DFT results

1. YScO3(001) (Pnma)/FeCo(110) (Pm-3m) stack: r2SCAN+rVV10 (remark: this method missed its lab check) total (electronic + ionic) dielectric constant of the film's bulk phase along the interface normal 23.9, optical dielectric constant of the film's bulk crystal along the film normal 4.44